DFT results

* ordered CsCl0.2Br0.8(100) surface [I4/m], 16.9 Å slab: GGA-PBEsol electron affinity χ 1.38 eV
* HgN2Ti(11-20) surface [P3m1], 3.4 Å slab: GGA-PBE electron affinity χ 2.84 eV